DFT results

We ran GGA-PBE on the (010) surface of LaCu2InO4 [C2/m] (9.1 Å film) and found that its ionization potential (IP) is 4.0 eV.

When a ZnCd$_{3}$S$_{2}$Se$_{2}$(010) slab [Cm] (film thickness 8.4 Å) is calculated with GGA-PBE, the ionization potential (IP) is 5.8 eV.

We ran GGA-PBE on an AlSc$_{5}$N$_{6}$(100) slab [C2/m] (film thickness 19.9 Å) and found that its ionization potential (IP) is 3.4 eV.

When an Al$_{2}$PSb(11$\bar{2}$0) slab [P3m1] (film thickness 10.2 Å) is calculated with r²SCAN, the ionization potential (IP) is 5.2 eV.

When the (110) surface of zinc-blende BP [F-43m] (16.0 Å film) is calculated with r2SCAN+D3(BJ), the ionization potential (IP) is 5.7 eV.

When a (100) thin film of HfO$_{2}$ (thickness ~12 Å, S replacing the outermost O atoms) is calculated with DFT-LDA, the ionization potential (IP) is 6.7 eV.

When a nanosheet of romarchite (SnO) (number of layers: 1) is calculated with PBE+D3(BJ), the ionization potential (IP) is 5.4 eV. Experimentally, SnO (P4/nmm) has an ionisation energy of 4.65 eV (film, p-type, measured in air, photoelectron spectroscopy in air).

We ran optB88-vdW on a nanosheet of MoTiWS$_{6}$ [Cm] (number of layers: 1) and found that its ionization potential (IP) is 6.3 eV.

When a (010) slab of AlGaIn2P4 [Cm] (6.0 Å thick layer) is calculated with GGA-PBEsol, the ionization potential (IP) is 5.6 eV.

When a nanosheet of bulk Janus 3R-MoSSe (thickness of 2 layers) is calculated with HSE06@PBE (remark: doubtful), the ionization potential (IP) is 5.9 eV.

We ran HSE06@PBE on a m-ZrO$_{2}$(010) slab (film thickness 7.8 Å) and found that its ionization potential (IP) is 4.8 eV.

When a (001) thin film of SiO$_{2}$ (approximately 9 Å thick) is calculated with PBE0@PBE, the ionization potential (IP) is 9.9 eV.